Simulation summary

SnHfGe2O7 (C2)
functional: GGA-PBEsol
formation energy from the elements: -2.1 eV/atom